beta-tin Si [I41/amd], (001) surface, 4.0 Å film / SCC-DFTB (tight binding) (remark: doubtful) / mean density of states in a window of roughly ±0.4 eV centred on E_F: 0.707 states/eV per atom
CoNi2Si6 (cobalt nickel silicide) [Immm], Al_Si (next to 2 Co and 2 Ni), 1/24 substitution / AM05 / mean density of states in a window of roughly ±0.4 eV centred on E_F: 0.173 states/eV per atom